DFT results

Formula & Space group & Method & Result \\
\hline
TaCo2Ir & I-4m2, #119 & DFT-r2SCAN & site moments (Ta) -0.21 μB; site moments (Ir) 0.16 μB \\
CsHgZnF6 & Imma, #74 & DFT-r2SCAN & site moments (Hg) 0.23 μB; site moments (Zn) 0.12 μB \\
La5AgPb3 & P63/mcm, #193 & DFT-r2SCAN & site moments (Pb) -0.06 μB \\
Y2Si & Pnma, #62 & DFT-r2SCAN & site moments (Si) -0.04 μB \\
Na3GaCr3O8 & R-3m, #166 & r2SCAN+U & site moments (Cr) 2.27 μB \\
V3Mn2Co & P4/mmm, #123 & DFT-r2SCAN & site moments (Mn) -2.38 μB; site moments (Co) 1.22 μB \\
Y2TiPt4Ga3 & P-4m2, #115 & DFT-r2SCAN & site moments (Ti) 0.14 μB \\
Mn2Pt5Cu & I4/mmm, #139 & DFT-r2SCAN & site moments (Mn) 4.05 μB; site moments (Cu) 0.04 μB \\
Ba2Mg2MnF10 & C2/m & r2SCAN+U & site moments (Mn) 4.18 μB \\
TaS2 & Fmm2, #42 & r2SCAN+rVV10 & site moments (Ta) 0.31 μB \\
NpV2O6 & C2/m, #12 & r2SCAN+U & site moments (Np) 2.65 μB; site moments (V) 0.82 μB \\
Sr2Ni15Zn2 & R-3m, #166 & DFT-r2SCAN & site moments (Sr) -0.05 μB \\